[r2SCAN] tetragonal Al4GaN5 (No. 82) (remark: doubtful): mean electron effective mass = 0.38 m_e